Computed values

W-for-Ni substitution at the (101) twin interface in MnP-type NiSi, most open Ni substitutional site, solute coverage 1/1.01 nm⁻² / DFT (r2SCAN) (remark: not checked against measurements) / E$_{seg}$ vs. substitutional solute in bulk NiSi (E$_{seg}$ < 0: segregation favored): -0.21 eV